Computed values

monoclinic AgZnGaSe3 (space group Cm) by the Wannier-Mott model (on r2SCAN's masses and permittivity) (remark: by the Wannier-Mott model) -> theoretical binding energy of the exciton that the optical gap counts 0.02 eV